Task: estimate the ωB97M-V/SMD//B3LYP-D4 result for Si–O bond scission in SiH(GeH3)2-OH, a molecular model of SiGe, via acidic hydrolysis with H3O⁺ in water (plus 3 explicit H2O, etchant conc. 1 M, proceeding associatively) (remark: this method missed its lab check; a structure keeps a stray imaginary mode; probably too high, as the hydronium must stay beside the bond).
Answer: electronic energy of the product complex relative to the separated reactants -37.1 kJ/mol

Q: What does ωB97M-V/SMD//B3LYP-D4 give for the aqueous cleavage of the Si-Ge bond of Si(OH)2-Ge on an edge of a ten-atom cage cut from silicon and capped with H, as on a (100) face, with Si elsewhere (a cluster model of SiGe) by F⁻ (3 further explicit waters, etchant at 1 mol/L, associative path) (remark: this method missed its lab check)?
A: The electronic energy of the product complex relative to the separated reactants is -116.8 kJ/mol.

Task: estimate the ωB97M-V/SMD//B3LYP-D4 result for Si–N bond cleavage by aqueous HF2⁻ in the silicon nitride cluster model Si(OH)3-NHSiH3 (1 extra explicit H2O, 1 M etchant, associative mechanism) (remark: this method missed its lab check; with so few waters the separated reactants lie too high, so the etchant seems too reactive).
Answer: electronic energy of the product complex relative to the separated reactants -90.8 kJ/mol

Q: What does ωB97M-V/SMD//B3LYP-D4 give for the reaction of HF with In(OH)2(H2O)–PH2 (model compound for InP) that cleaves the In–P linkage in aqueous solution (1 further explicit water, [etchant] = 1 M, path with the metal binding the incoming group first) (remark: this method missed its lab check; includes the metal's uptake of water; the metal may hold too few waters)?
A: The electronic energy of the product complex relative to the separated reactants is -32.7 kJ/mol.

Task: estimate the ωB97M-V/SMD//B3LYP-D4 result for Si–N bond scission in SiF3-NHCH3, a molecular model of SiCN, via acidic hydrolysis with H3O⁺ in water (plus 3 explicit H2O, etchant conc. 1 M, proceeding associatively) (remark: this method missed its lab check; probably too high, as the hydronium must stay beside the bond).
Answer: electronic energy of the product complex relative to the separated reactants -150.8 kJ/mol

Q: What does ωB97M-V/SMD//B3LYP-D4 give for the aqueous cleavage of the Ge-O bond of GeH2(GeH3)-OH (a cluster model of germanium) by F⁻ (plus 3 explicit H2O, etchant conc. 1 M, proceeding associatively) (remark: this method missed its lab check)?
A: The electronic energy of the product complex relative to the separated reactants is 25.6 kJ/mol.

Task: estimate the ωB97M-V/SMD//B3LYP-D4 result for the aqueous cleavage of the Al-N bond of Al(NH2)2(NH3)-NHAl(NH2)2(NH3) (a cluster model of AlN) by F⁻ (3 further explicit waters, etchant at 1 mol/L, a path on which the metal first binds the new group) (remark: this method missed its lab check; includes the metal's uptake of water; the metal may hold too few waters; forms with a further bridge, which can be much lower, were left out).
Answer: electronic energy of the product complex relative to the separated reactants -232.0 kJ/mol

Task: estimate the ωB97M-V/SMD//B3LYP-D4 result for the reaction of HF with WO2(OH)–OWO2OH (model compound for WO3) that cleaves the W–O linkage in aqueous solution (6 extra explicit H2O, [etchant] = 1 M, incoming ligand coordinates to the metal first) (remark: this method missed its lab check; includes the metal's uptake of water; the metal may hold too few waters; forms with a further bridge, which can be much lower, were left out).
Answer: electronic energy of the product complex relative to the separated reactants -152.1 kJ/mol

Task: estimate the ωB97M-V/SMD//B3LYP-D4 result for the reaction of HBr with AlCl2(H2O)–PH2 (model compound for AlP) that cleaves the Al–P linkage in aqueous solution (3 additional explicit water molecules, 1 M preassociated etchant, incoming ligand binds to the metal first) (remark: this method missed its lab check; includes the metal's uptake of water; the metal may hold too few waters).
Answer: electronic energy of the product complex relative to the separated reactants -118.0 kJ/mol

Q: What does ωB97M-V/SMD//B3LYP-D4 give for the aqueous cleavage of the Al-N bond of AlF2(H2O)-NHAl(OH)2(H2O) (a cluster model of AlN) by HF2⁻ (3 further explicit waters, etchant at 1 mol/L, a path on which the metal first binds the new group) (remark: this method missed its lab check; includes the metal's uptake of water; the metal may hold too few waters; forms with a further bridge, which can be much lower, were left out)?
A: The electronic energy of the product complex relative to the separated reactants is -185.6 kJ/mol.

Q: What does ωB97M-V/SMD//B3LYP-D4 give for the aqueous cleavage of the Si-Si bond of Si(SiH3)3-SiH3 (a cluster model of silicon) by water (helped by H3PO4) (3 further explicit waters, etchant at 1 mol/L, associative path) (remark: this method missed its lab check)?
A: The electronic energy of the product complex relative to the separated reactants is -57.9 kJ/mol.

Task: estimate the ωB97M-V/SMD//B3LYP-D4 result for neutral aqueous hydrolysis of In(OH)2(H2O)–AsH2 (a cluster mimicking InAs) at the In–As bond (microsolvated with 1 extra H2O, in neat H2O, hydrolysis mechanism) (remark: this method missed its lab check; a structure keeps a stray imaginary mode; includes the metal's uptake of water; the metal may hold too few waters).
Answer: electronic energy of the product complex relative to the separated reactants 18.7 kJ/mol

Task: estimate the ωB97M-V/SMD//B3LYP-D4 result for the aqueous-phase reaction of F⁻ with Si(OH)3-SiH2SiH3 (Si cluster model) that breaks the Si-Si bond (plus 3 explicit H2O, etchant conc. 1 M, proceeding associatively) (remark: this method missed its lab check).
Answer: electronic energy of the product complex relative to the separated reactants -145.9 kJ/mol